Calculated properties

## α-lanthanum disulfide
HSE06 results
calculated direct gap Eg,dir: 1.840 eV

## InNTi2 [R3m], on the lattice of Hf2InN
r²SCAN results
remark: without LO-TO splitting
highest-frequency Γ mode without LO–TO splitting: 483 cm-1

## ordered In0.25Ga1.25Al0.5O3 [P1]
HSE06 results
highest zone-center phonon frequency of the computed cell: 763.5 cm-1
excess enthalpy over a mechanical mixture of R-3 In3AlO6 and R-3 Ga3AlO6: 14.74 meV atom⁻¹

## Cl2HY [P63/mmc]
rVV10 results
CBM effective mass: 0.79 m_0